DFT results

MnRu5Sn6 (C2/m, No. 12) by HISS => atomic volume 19 Å³ per atom